Simulation summary

Calculations on the dissociation of SiCl2N(C(CH3)(NCH(CH3)2))(CH(CH3)2)* into SiClN(C(CH3)(NCH(CH3)2))(CH(CH3)2)* and Cl* on Co/Si-terminated CoSi(100) with optB88-vdW//rev-vdW-DF2 (remark: the same calculation in rev-vdW-DF2 missed its lab check) yield an activation barrier from the adsorbed reactant of 0.47 eV.
Calculations on an O vacancy in amorphous In-Ga-Zn oxide (In:Ga:Zn = 2:3:1) (174-atom sample no. 3) with HISS + transition-state theory with r2SCAN prefactors (remark: a learned potential made the glass; not checked against measurements) yield a log10 of the defect's diffusivity in cm²/s (charge +2, at 100 °C) of -22.4, a log10 of the defect's diffusivity in cm²/s (charge +2, at 200 °C) of -18.0, a log10 of the defect's diffusivity in cm²/s (charge +2, at 300 °C) of -15.2 and a log10 of the defect's diffusivity in cm²/s (charge +2, at 400 °C) of -13.2.
Calculations on EtOH adsorbed on hydroxylated bixbyite Y2O3(111), with 3.1 bridging OH per nm² (not dissociated, surface concentration 0.52E14 cm-2) with ωB97M-V//r2SCAN+rVV10 (remark: not checked against measurements; at best metastable, as a reacted form is lower in r2SCAN+rVV10; a bond of the surface opens) yield an adsorption energy (negative if bound) of -1.17 eV.
With ωB97M-V//ωB97X-D3(BJ), we obtain for C2H3⁻ formation by dissociative electron capture in gaseous SnH(vinyl) with loss of neutral SnH (remark: not checked against measurements) a thermochemical threshold energy at 0 K of 2.02 eV.
With B3LYP-D4/C-PCM with no outer waters, we obtain for aqueous-phase [Ti(H2NSO3)(OH)3(H2O)2] (distorted octahedral, singlet, ligand bound by 1 amide N; ligand, in any protonation state: sulfamate) a O-H bond length of the most positive H of 0.971 Å, a zero-point energy of 344.9 kJ/mol and a coordination number of Ti of 6.
With HSE06 on r2SCAN geometries, we obtain for a Ga atom (neighbours O at 1.83, 1.84 and 1.86 Å; nearest metal Ga at 3.09 Å; 1.74 Å from the defect) at an O vacancy (charge +1; the missing O was bonded to 1 In and 2 Ga; nearest metals Ga at 1.7 Å, In at 1.9 Å, Ga at 2.5 Å, Ga at 3.3 Å and In at 3.4 Å) in amorphous indium-gallium oxide (1:1 In:Ga) (remark: not checked against measurements; a learned potential made the glass; this method's Ga and In couplings were 30 to 70% too small in two measured radicals; the isotropic part lacks core polarization; this form is never the stable one in HSE06) an isotropic ⁶⁹Ga hyperfine coupling of 774 MHz, a principal ⁶⁹Ga hyperfine value (smallest in size) of 721 MHz, a principal ⁶⁹Ga hyperfine value (middle in size) of 723 MHz and a principal ⁶⁹Ga hyperfine value (largest in size) of 878 MHz.
Calculations on the nickel impurity atom on the (111) facet of Rh (space group Fm-3m) (unreconstructed (332) vicinal face, close-packed B ledges with triangular microfacets, 12.3 Å terraces, Ni(ad) in an hcp hollow on the terrace, one per 8.0 Å of ledge) with PBEsol (remark: converged only to about 0.04 eV) yield a change in the work function from the clean surface's of -0.21 eV.
Calculations on the N-C pair (N_i–C_i) in Si (charge 0, spin 1/2, about Cs symmetry, nucleus: N with 3 Si at 1.72 to 1.77 Å, part of the defect, 2.56 Å from the atom with the most spin) with PBEsol on HSE06 geometries yield an isotropic ¹⁴N hyperfine coupling a of -0.67 MHz, an axial ¹⁴N hyperfine coupling b (A∥ = a + 2b) of 0.12 MHz, a quadrupole coupling eQVzz/h of ¹⁴N of -1.64 MHz and a net spin on the atom (in its Voronoi cell) of 0.000 electrons.